| formula | case | theory | remark | binding energy of occupied level 6 counted down from the HOMO, degenerate levels counted once [eV] | binding energy of occupied level 7 counted down from the HOMO, degenerate levels counted once [eV] | binding energy of occupied level 8 counted down from the HOMO, degenerate levels counted once [eV] | binding energy of occupied level 9 counted down from the HOMO, degenerate levels counted once [eV] | binding energy of occupied level 10 counted down from the HOMO, degenerate levels counted once [eV] |
|---|---|---|---|---|---|---|---|---|
| gaseous CF3Cl | name: chlorotrifluoromethane | G0W0@ωB97X-D3(BJ)//ωB97X-D3(BJ) | not checked against measurements | 20.2 | 21.3 | 23.9 | 27.4 | 39.2 |